(110)-oriented orthorhombic cerium thioborate surface (Pna21), B-terminated, with 2 S beneath by r²SCAN => highest filled level of the slab below the vacuum 5.30 eV, tensile surface stress averaged over directions 0.4 N/m